First-principles data

Task: estimate the B3LYP-D4/C-PCM result for the first intermediate in the aqueous cleavage of the Si-Si bond of SiH-Si at a corner of a ten-atom cage cut from silicon and capped with H, as on a (111) face (a cluster model of silicon) by OH⁻ (3 further explicit waters, etchant at 1 mol/L, associative path; at this point: adduct).
Answer: Si-Si distance (bond to the leaving group) 2.862 Å, Si-O distance (new bond) 1.782 Å and angle between the new bond and the bond to the leaving group 176 degrees

Task: estimate the B3LYP-D4/C-PCM result for the intermediate in the aqueous cleavage of the Si-Si bond of SiH(OH)-Si on an edge of a ten-atom cage cut from silicon and capped with H, as on a (100) face (a cluster model of silicon) by acid hydrolysis with H3O⁺ (3 further explicit waters, etchant at 1 mol/L, direct path with no adduct; at this point: with the bond broken and a new group on the center).
Answer: Si-Si distance (bond to the leaving group) 4.056 Å

Q: What does B3LYP-D4/C-PCM give for the third transition state in the aqueous cleavage of the Si-Si bond of SiF3-SiH2SiH3 (a cluster model of silicon) by F⁻ (3 further explicit waters, etchant at 1 mol/L, associative path; at this point: Si-Si breaks)?
A: The Si-Si distance (bond to the leaving group) is 3.460 Å and the magnitude of the imaginary frequency is 60 cm-1.

Q: What does B3LYP-D4/C-PCM give for the second transition state in the aqueous cleavage of the Si-Si bond of Si(OH)3-Si(OH)3 (a cluster model of silicon) by F⁻ (3 further explicit waters, etchant at 1 mol/L, associative path; at this point: Si-Si breaks)?
A: The Si-Si distance (bond to the leaving group) is 3.043 Å and the magnitude of the imaginary frequency is 118 cm-1.

Task: estimate the B3LYP-D4/C-PCM result for the third TS in breaking the Si-Si bond of the silicon model cluster SiF$_{3}$-SiH(SiH$_{3}$)$_{2}$ with HF$_{2}$⁻ ions in water (3 further explicit waters, etchant at 1 mol/L, associative path; at this point: Si-Si breaks and 2 H transfers).
Answer: Si-Si distance (bond to the leaving group) 3.347 Å and magnitude of the imaginary frequency 39 cm-1

Task: estimate the B3LYP-D4/C-PCM result for the first transition state in the aqueous oxidation of the Si-Si bond of SiH3-SiH3 (a cluster model of silicon) by HO2⁻ (6 further explicit waters, etchant at 1 mol/L, multistep oxidation; at this point: Si-O forms).
Answer: Si-Si distance (bond to the leaving group) 2.337 Å and magnitude of the imaginary frequency 56 cm-1

Task: estimate the B3LYP-D4/C-PCM result for the first transition state in the aqueous cleavage of the Si-Si bond of SiH2(OH)-SiH3 (a cluster model of silicon) by F⁻ with NH4⁺ (3 further explicit waters, etchant at 1 mol/L, its parts already together, associative path; at this point: Si-F forms).
Answer: Si-Si distance (bond to the leaving group) 2.341 Å, magnitude of the imaginary frequency 82 cm-1, Si-F distance (forming bond) 2.293 Å and angle between the forming bond and the bond to the leaving group 76 degrees

Q: What does B3LYP-D4/C-PCM give for the third transition state in the aqueous cleavage of the Si-Si bond of Si(SiH3)3-SiH3 (a cluster model of silicon) by water (helped by H3PO4) (3 further explicit waters, etchant at 1 mol/L, associative path; at this point: 2 H transfers)?
A: The Si-Si distance (bond to the leaving group) is 3.981 Å and the magnitude of the imaginary frequency is 684 cm-1.

Task: estimate the B3LYP-D4/C-PCM result for the second transition state in the aqueous cleavage of the Si-Si bond of SiH2F-SiH3 (a cluster model of silicon) by F⁻ with NH4⁺ (3 further explicit waters, etchant at 1 mol/L, its parts already together, associative path; at this point: Si-O forms and Si-Si breaks).
Answer: Si-Si distance (bond to the leaving group) 3.103 Å and magnitude of the imaginary frequency 99 cm-1

Q: What does B3LYP-D4/C-PCM give for the second TS for breaking the Si-Si bond of SiF$_{3}$-SiH$_{2}$OH (model cluster for silicon) by F⁻ ion in water (3 further explicit waters, etchant at 1 mol/L, associative path; at this point: Si-O forms, Si-Si breaks and H transfer)?
A: The Si-Si distance (bond to the leaving group) is 3.214 Å, the magnitude of the imaginary frequency is 106 cm-1, the Si-O distance (forming bond) is 1.719 Å and the angle between the forming bond and the bond to the leaving group is 75 degrees.

Q: What does B3LYP-D4/C-PCM give for the third transition state in the aqueous oxidation of the Si-Si bond of Si(OH)3-Si(GeH3)3 (a cluster model of SiGe) by peracetic acid (3 further explicit waters, etchant at 1 mol/L, multistep oxidation; at this point: Si-O forms, Si-Si breaks, O-O breaks and H transfer)?
A: The Si-Si distance (bond to the leaving group) is 2.427 Å and the magnitude of the imaginary frequency is 425 cm-1.

Task: estimate the B3LYP-D4/C-PCM result for the first intermediate in the aqueous cleavage of the Si-Si bond of Si(OH)3-SiF3 (a cluster model of silicon) by water (3 further explicit waters, in pure water, associative path; at this point: adduct).
Answer: Si-Si distance (bond to the leaving group) 2.381 Å